Simulation summary

r²SCAN+rVV10 gives Rb5Li8Mg6H8F17 in Cmmm, no. 65 an enthalpy of formation of -2.47 eV atom⁻¹.

r2SCAN predicts that ZrTi3Ta16N24 in P312, no. 149 has a B_0 of 297 GPa.